amorphous In-Ga-Zn oxide (In:Ga:Zn = 10:1:1), In atom (neighbours O at 2.08, 2.11, 2.21 and 2.39 Å; H at 1.80 Å; nearest metal Ga at 3.29 Å; 1.8 Å from the defect) at interstitial H (charge -1; as H on metal; nearest metals In at 1.8 Å, In at 2.7 Å, In at 2.7 Å, In at 3.1 Å and In at 3.1 Å)
functional: LAK ΔSCF on r2SCAN geometries
remark: not checked against measurements; a learned potential made the glass; usually not the lowest form at this charge; without the cell's charged background, about 0.2 eV higher per unit of positive charge
ΔE_B(In 3d) with respect to the pristine-film In average: -0.07 eV